| compound | symmetry | system | functional | density of states within about 0.2 eV of the Fermi energy [states/eV per atom] | near-EF spin polarization [%] | largest on-site spin moment [μ_B] |
|---|---|---|---|---|---|---|
| NiSbO2 | C2221 | (001) surface, 9.8 Å film | r2SCAN | 0.149 | -99.40 | 1.080 |
| (1 0 0)-oriented orthorhombic Au2MnSn6 surface | Immm | 9.0 Å film | r2SCAN | 0.439 | -5.01 | 4.149 |